DFT results

MgO (magnesium oxide) (space group #225), vacant O site, charge +2, atom: Mg with 5 O at 1.95 to 2.07 Å, 2.3 Å from the defect by r²SCAN ΔSCF (remark: such values missed their lab check, which had only other elements; the frozen core may make Mg's shifts 10 to 20% too large) → core-level Mg 2p binding-energy shift (relative to the perfect crystal) 1.02 eV, initial-state part of the Mg 2p shift (relative to the perfect crystal) 1.05 eV, final-state (screening) part of the Mg 2p shift (relative to the perfect crystal) -0.03 eV